Calculated properties

compound, symmetry, functional, remark, ΔH_mix relative to LiAgS (Cmme) and LiAuS (Cmme) [meV per atom]
AuAgLi₂S₂, "C2/m, no. 12", rev-vdW-DF2, doubtful: it includes the strain energy of another functional's geometry, -12.59